Computed values

formula	system	method	remark	upper temperature limit of the ALD window (scanned from 50 to 400 °C) [°C]
thermal ALD of rhodium on Rh(100) with [RhCl(PF3)2]2 as the precursor and O2 as the co-reactant	doses: 10 Pa for 2 s then 100 Pa for 10 s, with 5 s purges	a mean-field microkinetic model on RPBE//rev-vdW-DF2 (worse than guessing on published processes)	this model missed its lab check; saturation is unsure, as dense layers rebuild the surface; near this end, the outcome rests on a by-product's vapour pressure, which is very unsure	325